Mn5Ga2Al(114) (space group #139) by r²SCAN → WF 4.52 eV
Mn2Pd3(001) (space group #63) by r²SCAN → WF 4.36 eV